| compound | case | functional | remark | result |
|---|---|---|---|---|
| α-cristobalite SiO2(101) with 4.9 single silanols per nm² | band of the rock of CH3 bonded to Si (the highest in wavenumber of 3 such; 3 modes per cell) at the reacting site before the step O-SiMe3* + InMe3 → O-InMe2* + SiMe4 (earlier: SiMe3(NMe2) binds at O-H and loses NMe2 as HNMe2), 1.6 nm² cell | r2SCAN+rVV10 | such values missed their lab check in r2SCAN+rVV10 | harmonic vibrational frequency of the band's lowest mode 852 cm⁻¹; harmonic wavenumber of the highest mode in the band 876 cm⁻¹; band position in the harmonic approximation with the electric vector perpendicular to the surface 875 cm⁻¹; harmonic IR band position for light polarized parallel to the surface 855 cm⁻¹ |
| otherwise hydrogen-terminated Ge(110) surface | band of the Ge-H stretch of GeH bonded to three Ge (2 modes per cell) beside the reacting site before the step H2S(g) → SH* + H* (at two bonded surface atoms (bare Ge and bare Ge)), 1.4 nm² cell | r2SCAN+rVV10 | - | harmonic vibrational frequency of the band's lowest mode 2020 cm⁻¹; harmonic wavenumber of the highest mode in the band 2042 cm⁻¹ |